Simulation summary

Compound	Case	Theory	Remark	Result
reaction SiF<sub>3</sub>-OHf(OH)<sub>3</sub> + HF + H<sub>3</sub>O⁺ (aqueous Si–O cleavage, Hf silicate cluster model)	extra explicit H2O: 3, etchant: 1 mol/L, preassociated, mechanism: associative	r2SCAN-D4/SMD//B3LYP-D4	this method missed its lab check; includes the metal's uptake of water; the metal may hold too few waters; forms with a further bridge, which can be much lower, were left out	ΔG(INT3, adduct) vs. separated reactants at 25 °C -71.4 kJ mol⁻¹; ΔG(separated reactants → TS4) at 25 °C (H transfer with Si–O bond breaking) -41.8 kJ mol⁻¹; free energy of the product complex with respect to the isolated reactants at 25 °C -62.1 kJ mol⁻¹
the aqueous cleavage of the Si-N bond of Si(NH2)2-NH in the ring Si(NH2)2NH(SiH2NH)3 (a cluster model of silicon nitride) by HF with H3O⁺	3 further explicit waters, etchant at 1 mol/L, its parts already together, associative path	ωB97M-V/C-PCM//B3LYP-D4	this method missed its lab check	ΔG(INT3, adduct) vs. separated reactants at 25 °C -81.9 kJ mol⁻¹; Gibbs energy change from the isolated reactants to the fourth transition state (silicon–fluorine bond formation) at 25 °C -42.6 kJ mol⁻¹; free energy of the adduct INT4 relative to the isolated reactants at 25 °C -139.7 kJ mol⁻¹; ΔG(TS5, Si-N breaking) at 25 °C relative to separated reactants -98.5 kJ mol⁻¹; free energy of the product complex with respect to the isolated reactants at 25 °C -140.7 kJ mol⁻¹